Computed values

According to PBEsol on rescaled r2SCAN geometries, the V_Si–O complex in hexagonal Si2Ta (#180) (O coordinated by 1 Si, vacancy formation energy included, O from H2O releasing H2, removed Si referenced to elemental Si) (remark: not checked against measurements) has a solution energy without ZPE correction of 3.13 eV and an E_sol incl. r2SCAN ZPE of 2.91 eV.
At the r2SCAN level, a single Pt atom inserted into an amorphous SiN:H network with 20 at.% H (charge +2, Fermi level at the gap centre, ⟨lowest-energy site⟩ averaged over the simulation cells) (remark: not checked against measurements; the glass is a bond-switching model; the glass settled further in some cells; charge or spin leaves the guest in some cells) shows a solution energy relative to bulk Pt of 3.59 eV and a solution energy relative to a free platinum atom of -2.07 eV.
At the r2SCAN level, Ir interstitial in amorphous SiOCN with an H content of 11% (charge -1, Fermi level at the gap centre, ⟨lowest-energy site⟩ averaged over the simulation cells) (remark: not checked against measurements; the glass is a bond-switching model) shows a solution energy relative to bulk Ir of 2.82 eV and a solution energy relative to a free iridium atom of -4.28 eV.
According to PBEsol on r2SCAN geometries, a Re interstitial in hexagonal Pd2Si (#189) (remark: not checked against measurements; it pushes an atom of Pd off its site) has a solution energy of Re relative to bulk Re of 2.75 eV.
According to r2SCAN, Ni interstitial in a-TiO2 (charge +2, Fermi level at the gap centre, ⟨lowest-energy site⟩ averaged over the simulation cells) (remark: not checked against measurements; a learned potential made the glass) has a solution energy relative to bulk Ni of -1.71 eV and a solution energy relative to a free nickel atom of -6.30 eV.
At the HSE06 on r2SCAN geometries level, an extra Ta atom in amorphous Si2N2O (charge +2, Fermi level at mid-gap, mean over cells' lowest sites) (remark: not checked against measurements; a learned potential made the glass; the guest binds to a flaw of the glass in some cells) shows a solution energy relative to a free tantalum atom of -4.78 eV.
At the r2SCAN level, Ge replacing Mo in hexagonal MoP (#187) (remark: not checked against measurements) shows a dissolution energy of Ge with elemental bulk Ge and Mo as reference states of 4.37 eV.
At the PBEsol on r2SCAN geometries level, Re interstitial in a-W50Si20N30 (relaxed from the largest voids, site-averaged) (remark: not checked against measurements; a learned potential made the glass; an estimate, as the glass settled further at some sites) shows a solution energy relative to bulk Re of 0.70 eV.